| Formula | Space group | Method | E above hull [meV/atom] | D_calc [g/cm³] | Energy of formation including the spin-orbit interaction [eV/atom] |
|---|---|---|---|---|---|
| Rb3At2Br | Immm | r2SCAN+rVV10 | 15 | 4.36 | -1.580 |